ordered Ge0.5Si0.5O2 (Cmmm, #65) by r2SCAN meta-GGA => lowest zone-center optical phonon frequency (negative if imaginary) 196.1 cm^-1, directionally averaged lattice thermal conductivity κ_L at 300 K 55.07 W/m·K, average lattice thermal conductivity of the isotopically pure crystal at 300 K 57.74 W/m·K
GeC (germanium carbide) (P-6m2, #187) by GFN1-xTB (tight binding) => lowest zone-center optical phonon frequency (negative if imaginary) 93.71 cm^-1
Cu5Ge (R32) by DFT (PBEsol) => lowest zone-center optical phonon frequency (negative if imaginary) 108.4 cm^-1
MgSr4Te5 (I4/mmm, #139) by PET-OMat-S (machine-learned potential) => lowest zone-center optical phonon frequency (negative if imaginary) -108.8 cm^-1